compound & case & theory & remark & result \\
\hline
bare Pt(111) & reaction Ru(tmm)(CO)3 → Ru(tmm)(CO)2* + CO* (Ru(tmm)(CO)3 = tricarbonyl(trimethylenemethane)ruthenium) at a full inhibitor layer of acetylacetone (enol) (bound by Hacac → C5H7O2* + ½ H2; 2.4 per nm²), less one molecule per cell,, 1.67 nm² cell, gas at 10 Pa & transition-state theory on optB88-vdW//r2SCAN+rVV10 & not checked against measurements; the product can fall back, so it assumes a further step that takes 1 s; with estimated vibrations & common logarithm of the net per-site reaction rate in s⁻¹ at 150 °C, competition from other reactions ignored -2.5; common logarithm of the net per-site reaction rate in s⁻¹ at 250 °C, competition from other reactions ignored -1.7; common logarithm of the net per-site reaction rate in s⁻¹ at 350 °C, competition from other reactions ignored -1.2 \\
methylated amorphous SiO2 (a model of SiOCH), with 2.8 Si-CH3 and 1.4 OH per nm², carrying the product of O-H* + Ru(PhEt)(Et-chd) → O-Ru(PhEt)(Et-chd·H)* & reaction Ru(PhEt)(Et-chd·H)* + H2 → RuH(PhEt)* + Et-chd·H2, 1.45 nm² cell, gas at 10 Pa & transition-state theory on HSE06-D3(BJ)//r2SCAN+rVV10 & not checked against measurements; a higher saddle may lie on the way; a lower path may exist; an unconfirmed saddle; its electronic state is in doubt; one patch of a glass that a learned potential made; the slab may have a lower form; with estimated vibrations & common logarithm of the net per-site reaction rate in s⁻¹ at 150 °C, competition from other reactions ignored -12.8; common logarithm of the net per-site reaction rate in s⁻¹ at 250 °C, competition from other reactions ignored -9.8; common logarithm of the net per-site reaction rate in s⁻¹ at 350 °C, competition from other reactions ignored -7.7; common logarithm of the net per-site reaction rate in s⁻¹ at 450 °C, competition from other reactions ignored -6.2 \\
bare TiN(100) slab & reaction Ru(EtCp)2 → C14H17Ru* + H* (by C-H scission, on the surface's metal atoms; Ru(EtCp)2 = bis(ethylcyclopentadienyl)ruthenium) at a full inhibitor layer of N,N-dimethylaniline (bound by PhNMe2 → C8H10N* + ½ H2; 2.2 per nm²), less one molecule per cell,, 1.78 nm² cell, gas at 10 Pa & transition-state theory on optB88-vdW//r2SCAN+rVV10 & not checked against measurements; a higher saddle may lie on the way; an unconfirmed saddle; assumes that the H is carried off; its electronic state is in doubt; with estimated vibrations & common logarithm of the net per-site reaction rate in s⁻¹ at 150 °C, competition from other reactions ignored -16.5; common logarithm of the net per-site reaction rate in s⁻¹ at 250 °C, competition from other reactions ignored -11.1; common logarithm of the net per-site reaction rate in s⁻¹ at 350 °C, competition from other reactions ignored -9.2 \\
Cu2O(100) slab with 5.6 bridge-bonded OH per nm² (native Cu oxide model) & reaction O-H* + Hf(NMe2)4 → O-Hf(NMe2)3* + HNMe2 (Hf(NMe2)4 = tetrakis(dimethylamido)hafnium) at a full inhibitor layer of aniline (bound by aniline + OH* → C6H6N* + H2O; 4.2 per nm²), 1.43 nm² cell, gas at 10 Pa & transition-state theory on rev-vdW-DF2//r2SCAN+rVV10 & not checked against measurements; from a constrained structure, not a true saddle; the final products' energy is unknown; with estimated vibrations & common logarithm of the net per-site reaction rate in s⁻¹ at 150 °C, competition from other reactions ignored -55.6; common logarithm of the net per-site reaction rate in s⁻¹ at 250 °C, competition from other reactions ignored -46.0; common logarithm of the net per-site reaction rate in s⁻¹ at 350 °C, competition from other reactions ignored -39.5 \\
a-Si3N4 with 4.3 NH2/nm² and 4.3 NH/nm² & reaction N-H* + Hf(NMe2)4 → N-Hf(NMe2)3* + HNMe2 (Hf(NMe2)4 = tetrakis(dimethylamido)hafnium) at a full inhibitor layer of methanesulfonic acid (bound by MeSO3H + NH2* → CH3SO3* + NH3; 3.4 per nm²), less one molecule per cell,, 1.16 nm² cell, gas at 10 Pa & transition-state theory on ωB97M-V//r2SCAN+rVV10 & not checked against measurements; its edge-sharing tetrahedra may be unusually reactive; one patch of a glass that a learned potential made; the slab has a lower form; with estimated vibrations & common logarithm of the net per-site reaction rate in s⁻¹ at 150 °C, competition from other reactions ignored -10.2; common logarithm of the net per-site reaction rate in s⁻¹ at 250 °C, competition from other reactions ignored -9.7; common logarithm of the net per-site reaction rate in s⁻¹ at 350 °C, competition from other reactions ignored -9.4 \\
bare W(110) & reaction Hf(OtBu)4 → C16H35HfO4* + H* (by C-H scission; Hf(OtBu)4 = tetrakis(tert-butoxo)hafnium) at a full inhibitor layer of acetylacetone (enol) (bound by Hacac → C5H7O2* + ½ H2; 2.7 per nm²), less one molecule per cell,, 1.48 nm² cell, gas at 10 Pa & transition-state theory on optB88-vdW//r2SCAN+rVV10 & not checked against measurements; assumes that the H is carried off; its electronic state is in doubt; with estimated vibrations & common logarithm of the net per-site reaction rate in s⁻¹ at 150 °C, competition from other reactions ignored 1.6; common logarithm of the net per-site reaction rate in s⁻¹ at 250 °C, competition from other reactions ignored -0.1; common logarithm of the net per-site reaction rate in s⁻¹ at 350 °C, competition from other reactions ignored -1.2 \\
bare (111) face of copper & reaction HfCp2Me2 → C12H15Hf* + H* (by C-H scission; HfCp2Me2 = bis(cyclopentadienyl)dimethylhafnium), 0.88 nm² cell, gas at 10 Pa & transition-state theory on optB88-vdW//r2SCAN+rVV10 & r2SCAN+rVV10 missed its lab check on sticking probabilities; assumes that the H is carried off; with estimated vibrations & common logarithm of the net per-site reaction rate in s⁻¹ at 150 °C, competition from other reactions ignored -8.0; common logarithm of the net per-site reaction rate in s⁻¹ at 250 °C, competition from other reactions ignored -6.8; common logarithm of the net per-site reaction rate in s⁻¹ at 350 °C, competition from other reactions ignored -6.0; common logarithm of the net per-site reaction rate in s⁻¹ at 450 °C, competition from other reactions ignored -5.4 \\
bare (0001) face of ruthenium & reaction [C2H3O2]* + Hf(OtBu)4 → OtBu* + [C2H3O2]Hf(OtBu)3* (Hf(OtBu)4 = tetrakis(tert-butoxo)hafnium) at a full inhibitor layer of acetic acid (bound by AcOH → C2H3O2* + ½ H2; 7.6 per nm²), less one molecule per cell,, 1.57 nm² cell, gas at 10 Pa & transition-state theory on r2SCAN+rVV10 & not checked against measurements; from a constrained structure, not a true saddle; the final products' energy is unknown; with estimated vibrations & common logarithm of the net per-site reaction rate in s⁻¹ at 150 °C, competition from other reactions ignored -53.3; common logarithm of the net per-site reaction rate in s⁻¹ at 250 °C, competition from other reactions ignored -44.2; common logarithm of the net per-site reaction rate in s⁻¹ at 350 °C, competition from other reactions ignored -37.9 \\